VPO4 (space group Cc) by r2SCAN+U => spin splitting between the valence band edges 1.53 eV, onset of opposite-spin states above the bottom of the conduction band 1.22 eV